Computed values

Ni2RuFe5Co8 in Fmm2, No. 42
functional: PBEsol
volumetric mass density: 9.302 g/cm^3
average nearest-neighbor distance: 2.454 Å
a-axis lattice constant: 6.968 Å
lattice parameter b: 6.986 Å
c: 14.22 Å
average distance between Fe and its 12 nearest neighbours: 2.486 Å

ordered Mg0.2Cd0.4Zn0.4O in Cm, No. 8, mercury on the zinc site (HgZn) (site 2 of 2), 1 in 6
functional: r²SCAN
substitutional energy: 2.82 eV

Al3IrLa in I4mm, No. 107
functional: LDA (VWN)
electronic density of states near the Fermi level (within about 0.2 eV): 0.633 states/eV per atom

Al2V5 in C2/m, No. 12, (0 0 1) surface, 6.6 Å film
functional: r²SCAN
E_vac − EF: 3.48 eV

Ba2MgAg2 in P4/mbm, neutral Ag interstitial, 30-atom cell
functional: r²SCAN
electronic density of states near the Fermi level (within about 0.4 eV): 0.658 states/eV per atom

Ca3Mg4Y2 in P-3m1, (10-10) surface, 9.5 Å film
functional: HSE06
E_vac − EF: 2.92 eV

ScYN2 in Pmm2, No. 25, neutral scandium-on-yttrium antisite defect (ScY) (site 3 of 4), 32-atom cell, from the pure elements
functional: HSE06
remark: doubtful: it includes the strain energy of another functional's geometry
defect formation enthalpy ΔHf: -0.34 eV

Cu3Al4 in R-3m
functional: vdW-DF-cx
remark: doubtful: it includes the strain energy of another functional's geometry
formation energy per atom: -0.10 eV/atom

CoTi2 in I4/mcm, No. 140, (1 0 0) surface, 11.6 Å film
functional: SCAN+rVV10
electronic density of states near the Fermi level (within about 0.2 eV): 1.211 states/eV per atom

CuAgSr in I-4m2, No. 119, (1 0 0) surface, 6.4 Å film
functional: PBEsol
E_vac − EF: 3.43 eV

SrRbCl3 in Pnma, No. 62
functional: PBEsol
V/N: 32.5 Å³ per atom

Ni2ZrLaGe2 in P-3m1, No. 164, (11-20) surface, 4.2 Å film
functional: HSE06
calculated band gap: 0.00 eV